{"formula": "Al1 Cu1 H6 K2", "sg": "Fm-3m", "xc": "r2SCAN", "density [g/cm³]": 2.66, "energy above competing phases [meV/atom]": 105, "cohesive energy [eV/atom]": 2.47, "states at Fermi level [per eV per atom]": 0.06}
{"formula": "LaIr3Si2", "sg": "P6/mmm", "xc": "r2SCAN", "density [g/cm³]": 12.72, "energy above competing phases [meV/atom]": 25, "cohesive energy [eV/atom]": 6.78, "states at Fermi level [per eV per atom]": 0.31}
{"formula": "Br3 Li1 Na2", "sg": "P-3m1", "xc": "r2SCAN", "density [g/cm³]": 3.32, "energy above competing phases [meV/atom]": 12, "cohesive energy [eV/atom]": 3.06}
{"formula": "As2 K3 Lu1 O8", "sg": "P-3m1", "xc": "r2SCAN", "density [g/cm³]": 4.34, "energy above competing phases [meV/atom]": 9, "cohesive energy [eV/atom]": 4.73}
{"formula": "As1 Cr1 Te1", "sg": "Pmn21", "xc": "r²SCAN+rVV10", "density [g/cm³]": 6.41, "cohesive energy [eV/atom]": 3.43, "states at Fermi level [per eV per atom]": 0.039}
{"formula": "Cd1 Ga1 In1 Te4", "sg": "I-4", "xc": "r²SCAN+rVV10", "density [g/cm³]": 5.64, "energy above competing phases [meV/atom]": 9, "cohesive energy [eV/atom]": 2.88}
{"formula": "PdSn4", "sg": "Ccce", "xc": "r2SCAN", "density [g/cm³]": 8.00, "energy above competing phases [meV/atom]": 55, "cohesive energy [eV/atom]": 3.58, "states at Fermi level [per eV per atom]": 0.32}
{"formula": "Be1 Ca1 N2 Zn1", "sg": "P3m1", "xc": "r2SCAN", "density [g/cm³]": 4.32, "energy above competing phases [meV/atom]": 194, "cohesive energy [eV/atom]": 4.10}
{"formula": "Sr2Rh3Ir", "sg": "R-3m", "xc": "r2SCAN", "density [g/cm³]": 9.85, "energy above competing phases [meV/atom]": 1, "cohesive energy [eV/atom]": 4.79, "states at Fermi level [per eV per atom]": 0.79}
{"formula": "P1 Sc3", "sg": "Pnma", "xc": "r2SCAN", "density [g/cm³]": 3.34, "energy above competing phases [meV/atom]": -2, "cohesive energy [eV/atom]": 4.76, "states at Fermi level [per eV per atom]": 0.53}
{"formula": "Nb2 O5", "sg": "Fmm2", "case": "NSP calculation", "xc": "r2SCAN", "density [g/cm³]": 4.43, "cohesive energy [eV/atom]": 6.74, "experiment": "Nb2 O5 (phase not stated): density 4.55 g/cm³, cohesive energy 6.85 eV per atom (atomization enthalpy at 298 K, from measured heats, thermochemical cycle)"}
{"formula": "Os2B3", "sg": "Cmcm", "xc": "r2SCAN", "density [g/cm³]": 14.59, "energy above competing phases [meV/atom]": 682, "cohesive energy [eV/atom]": 6.55, "states at Fermi level [per eV per atom]": 0.41, "experiment": "Os2B3 (hexagonal, P63/mmc): density 14.48 g/cm³ (theoretical density from lattice)"}